First-principles data

MgAl2SnS5 (space group P-3m1) by r2SCAN+rVV10 => compression modulus 37 GPa
Cu2HfO3 (space group P63cm) by r2SCAN+U => shear modulus of elasticity 29 GPa, elastic modulus 81 GPa
ZnZr2WO8 (space group P-1) by r2SCAN => formation enthalpy -2.84 eV/atom
ScO2H (space group R-3m) by r2SCAN => net magnetization 0.00 μB/atom
Ag2PdPtS4(120) surface (space group Pbam) by r2SCAN (remark: may be polar) => surface energy γ 0.62 J m⁻²
Tl2Pd5Se6 (space group P4_2/mnm), temperature: 300 by Boltzmann equation in r2SCAN (remark: without scattering by electrons; metallic, and in good metals electrons carry most of the heat; the lattice part leaves out scattering by electrons, so may be too high) => orientation-averaged phonon thermal conductivity at room temperature from r²SCAN Boltzmann transport calculations 1.12 W m-1 K-1, lattice thermal conductivity along the least conductive direction at room temperature (BTE, r2SCAN) 1.10 W m-1 K-1, κ_L,max/κ_L,min at room temperature (r2SCAN, BTE) 1.04
LuCoTe (space group F-43m) by r2SCAN => compression modulus 113 GPa
Bi4MnS7 (space group P-3m1) by r2SCAN+rVV10 => formation enthalpy -0.52 eV/atom